Computed values

Within PBE+rVV10L, a free-standing 2D crystal of GaInSSe (2L, θ = 180°, Se atop In) (remark: doubtful) is found to have an electron affinity χ of 4.96 eV.